Calculated properties

hexagonal FeSi (iron monosilicide) (P6/mmm); TM (remark: doubtful: it includes the strain energy of another functional's geometry); formation energy -0.36 eV atom⁻¹; vs measured: FeSi (P213): formation enthalpy = -19.2 kcal/mol (298 K, listed as formation energy)